Calculated properties

Task: estimate the r2SCAN result for w-AlN:Y with Y at 33.3% of cation sites ((0001) film, εxx = εyy = +3%, single SQS cell (Al32Y16N48)) (remark: not checked against measurements).
Answer: longitudinal wave velocity along the c axis at constant electric displacement 7.84 km/s